Zr₂Rh–β-Ga₂O₃(100) interface by r²SCAN => interface energy -4.37 J/m²
P4₁32 Nb₃Al₂C(110) deposited on I4₁/amd YSi₂(001) by r2SCAN+rVV10 => work of separation 3.07 J/m², shortest distance across 2.36 Å, contact potential -0.61 eV
crystalline Ni3Pt on amorphous Al2O3 by r²SCAN (remark: a learned potential made the glass) => work function of the parted electrode 4.925 eV, unrelaxed work of separation 1.290 J/m²
β-Ga₂O₃/β-Al₁.₂₅Ga₀.₇₅O₃ heterojunction, strained to β-Al₁.₂₅Ga₀.₇₅O₃ (010) by a dielectric-dependent hybrid with spin–orbit coupling => electron barrier from the first layer into the second 1.412 eV, calculated first layer's gap 5.260 eV, calculated second layer's gap 6.737 eV